| compound | symmetry | system | method | result |
|---|---|---|---|---|
| Ca₂CoRu₃B₄ | P4̄m2 | Va_{B}⁰, at (0, 0.5, 0.94), Wyckoff 2g, in the B-rich regime | r2SCAN meta-GGA | defect formation energy without geometry optimisation 2.44 eV |
| MnP-type palladium monosilicide | - | Va_{Si}⁰, silicon-rich environment | r2SCAN meta-GGA | defect formation energy without geometry optimisation 0.90 eV; change in total magnetic moment 0.0 Bohr magnetons |
| Rb₂LuSi₄O₁₀F | P2₁/m | Va_{F}⁰, 2e site (0.32, 0.25, 0.75), under F-rich conditions | r2SCAN meta-GGA | defect formation energy without geometry optimisation 6.88 eV; change in total magnetic moment 1 Bohr magnetons |
| Ca₂Ir₂Si | C2/c | Va_{Ca}⁰, calcium-rich environment | r2SCAN meta-GGA | defect formation energy without geometry optimisation 3.17 eV; change in total magnetic moment 0.0 Bohr magnetons |
| Nb6Zn7 | R-3m | neutral Zn vacancy, site 3a at 0 0 0, Zn-rich | r2SCAN meta-GGA | defect formation energy without geometry optimisation 2.53 eV; change in total magnetic moment 0.0 Bohr magnetons |
| Sr2CoTeO6 | P21/c | neutral Te vacancy, Te-rich | r2SCAN+U | defect formation energy without geometry optimisation 12.91 eV; change in total magnetic moment 2 Bohr magnetons |
| L12 Pd3Sn | Pm-3m | neutral Pd vacancy, Pd-rich | r2SCAN meta-GGA | defect formation energy without geometry optimisation 1.31 eV; change in total magnetic moment 0.0 Bohr magnetons |
| La2ScMgO | P4/mmm | neutral La vacancy, La-rich | r2SCAN meta-GGA | defect formation energy without geometry optimisation 2.23 eV; change in total magnetic moment 0.0 Bohr magnetons |
| delafossite copper scandium oxide | R3̄m | Va_{O}⁰, oxygen-rich environment | r2SCAN meta-GGA | defect formation energy without geometry optimisation 6.17 eV; change in total magnetic moment 0.0 Bohr magnetons |
| ZnSiF6 | P-31c | neutral Zn vacancy, Zn-rich | r2SCAN meta-GGA | defect formation energy without geometry optimisation 10.45 eV; change in total magnetic moment 2 Bohr magnetons |
| Ba₂Cu₂P₂Te₂O₁₃ | C2/c | Va_{P}⁰, phosphorus-rich environment | r2SCAN meta-GGA | defect formation energy without geometry optimisation 15.72 eV; change in total magnetic moment 1 Bohr magnetons |
| ordered ZnSe₀.₈S₀.₂ | R3m | Va_{S}⁰, sulfur-rich environment | r2SCAN meta-GGA | defect formation energy without geometry optimisation 4.61 eV; change in total magnetic moment 0.0 Bohr magnetons |